With ωB97X-D3(BJ), we obtain for the transition state of the gas-phase silylation Cu(dmap)2 + SiH2Cl2 → Cu(SiHCl2)(dmap) + Hdmap (doublet path, step 1 of 2; Hdmap: 1-dimethylamino-2-propanol, dmap: 1-dimethylamino-2-propoxide) a H-O distance (bond that the reaction forms) of 1.26 Å and a H-O Mayer bond order (bond that the reaction forms) of 0.33. Calculations on Pd migration by the interstitial mechanism in HfSiO4 (space group I41/amd) (path: the lowest for long-range travel along one line, charge +2) with DFT (r2SCAN) (remark: not checked against measurements) yield a migration barrier of 0.88 eV, a migration volume (positive if pressure raises the barrier) of 0.2 Å³, a slope of the migration barrier with tensile biaxial strain in the (001) plane of -36 meV/% and a slope of the migration barrier with tensile strain under uniaxial stress along [100] of -17 meV/%. With DFT (r2SCAN), we obtain for a Ga atom (bonded to 4 O; 3.85 Å from the defect) (the higher in coupling of 2 such) at an O vacancy holding two H (charge +2; as one H on metal and a hydroxyl; the missing O was bonded to 2 Ga and 1 Zn; nearest metals Zn at 1.7 Å, Ga at 1.8 Å, Ga at 3.0 Å, Ga at 3.1 Å and Ga at 3.6 Å) in Ga-Zn-O in the amorphous phase (Ga:Zn at. ratio 1:1) (remark: such values missed their lab check; a learned potential made the glass; includes a lasting rearrangement of the glass) a quadrupole coupling C_Q of ⁷¹Ga of 10.6 MHz and a field-gradient asymmetry η of 0.72. Calculations on IrCl adsorbed on (110)-oriented, Al/Ir-terminated IrAl after prior adsorption of 6.8 Al(CH₃) per nm² (slab area 1.02 × 10⁻¹⁴ cm² per cell) with r2SCAN+rVV10//rev-vdW-DF2 (remark: the same calculation in rev-vdW-DF2 missed its lab check on clean surfaces) yield a formation energy (against Ir(s), HCl(g) and H2(g)) of -1.78 eV and a change in adsorption energy from the clean surface (positive if weaker) of -1.89 eV. Calculations on a Ga atom (neighbours O at 1.83, 1.89, 1.94 and 1.99 Å; nearest metal Ga at 2.91 Å; 1.65 Å from the defect) at an O vacancy (charge +1; the missing O was bonded to 3 Ga; nearest metals Ga at 1.6 Å, Ga at 1.8 Å, Ga at 2.1 Å, In at 3.1 Å and Ga at 3.6 Å) in amorphous In-Ga oxide (In:Ga = 1:2) with DFT (r2SCAN) (remark: not checked against measurements; a learned potential made the glass; it may ionize in a larger cell; this method's Ga and In couplings were 30 to 70% too small in two measured radicals; the isotropic part lacks core polarization; this form is never the stable one in HSE06) yield an isotropic ⁶⁹Ga hyperfine coupling of 750 MHz, a principal ⁶⁹Ga hyperfine value (smallest in size) of 712 MHz, a principal ⁶⁹Ga hyperfine value (middle in size) of 718 MHz and a principal ⁶⁹Ga hyperfine value (largest in size) of 819 MHz. With HSE06 (relaxed in HSE06), we obtain for F on O's site in amorphous Ga2O3 (remark: a learned potential made the glass; not checked against measurements; a lower hop is often missed; one hop doesn't show how mobile it is) a standard deviation over sites of the lowest single-hop barrier (charge +1, F moves to another place) of 0.65 eV. With HSE06 on r2SCAN+rVV10 geometries, we obtain for polar orthorhombic (Pca21) HfO2 with N on 3.12% of the anion sites and compensating vacancies on 1.56% of the O sites (clamped to the polar phase's (001) plane at -2% biaxial strain, in its own lowest orientation, Hf32O61N2 cell) (remark: not checked against measurements) an energy relative to the polar Pca21 film of -36.3 meV per formula unit. Calculations on the ligand redistribution GaF₃(g) + BBr₃(g) → GaBrF₂(g) + BBr₂F(g) with PBE0-D3(BJ)//ωB97X-D3(BJ) (remark: not checked against measurements) yield a reaction enthalpy at 298 K of -114.3 kJ/mol.